| Formula | Case | Method | Remark | Quadrupole coupling eQVzz/h of ²⁷Al [MHz] | Net spin on the atom (in its Voronoi cell) [electrons] |
|---|---|---|---|---|---|
| alpha-aluminum oxide | As_{Al} defect, charge +1, spin 1/2, about C3 symmetry, nucleus: Al with 6 O at 1.83 to 2.02 Å, 2.73 Å from the atom with the most spin | PBEsol on HSE06 geometries | this charge is never the stable one | 4.47 | -0.001 |